Simulation summary

| compound | system | method | remark | thermochemical threshold at 0 K [eV] |
|---|---|---|---|---|
| process e⁻ + (SiF3)2O → SiF3O⁻ + SiF3 (DEA, gas phase) | parent molecule: hexafluorodisiloxane | CCSD(T)//ωB97X-D3(BJ) | not checked against measurements | 2.06 |
| gas-phase dissociative electron attachment e⁻ + BCl2(OMe) → BCl2 + OCH3⁻ | - | PBE0-D3(BJ)//ωB97X-D3(BJ) | not checked against measurements | 4.20 |
| gas-phase dissociative ionization e⁻ + TiMe → Ti + CH3⁺ + 2 e⁻ | - | ωB97M-V//ωB97X-D3(BJ) | not checked against measurements; a ground state's spin is unsure | 11.84 |
| electron-impact ion-pair formation from gas-phase CFBr3 giving CFBr2⁺ and Br⁻ | - | PBE0-D3(BJ)//ωB97X-D3(BJ) | not checked against measurements | 7.19 |
| gas-phase DEA channel ZrCl(OH)3 + e⁻ → ZrCl(OH)2 + OH⁻ | - | B2GP-PLYP-D3(BJ)//ωB97X-D3(BJ) | not checked against measurements | 3.67 |
| gas-phase dissociative electron attachment e⁻ + GeMe(OH) → Ge(OH)⁻ + CH3 | - | r²SCAN-D4//ωB97X-D3(BJ) | not checked against measurements | 1.86 |
| process ScI2(OH)(g) + e⁻ → ScI(OH)(g) + I⁺(g) + 2e⁻ | - | r²SCAN-D4//ωB97X-D3(BJ) | not checked against measurements; includes a large, rough spin-orbit shift | 14.21 |
| gas-phase ion-pair formation e⁻ + SeH(SiMe3) → SeH⁻ + SiMe3⁺ + e⁻ | - | B2GP-PLYP-D3(BJ)//ωB97X-D3(BJ) | not checked against measurements | 7.61 |
| the gas-phase ion-pair formation e⁻ + HfF → Hf⁺ + F⁻ + e⁻ | - | CCSD(T)//ωB97X-D3(BJ) | not checked against measurements; includes a large, rough spin-orbit shift; an atom's spin-orbit lowering may be too small | 10.03 |
| dissociative attachment process e + ReO2Cl2 → Cl + ReO2Cl⁻ in the gas phase | - | CCSD(T)//ωB97X-D3(BJ) | not checked against measurements; some of this molecule's thresholds have a large triples correction | 0.69 |
| electron-impact production of I⁺ from gaseous PI with neutral P and 2 free electrons in the final state | - | r²SCAN-D4//ωB97X-D3(BJ) | not checked against measurements | 12.72 |
| dissociative (e,2e) ionization of gas-phase Ni(CO)2(N2) to CO⁺ and neutral Ni(CO)(N2) | - | r²SCAN-D4//ωB97X-D3(BJ) | not checked against measurements | 15.53 |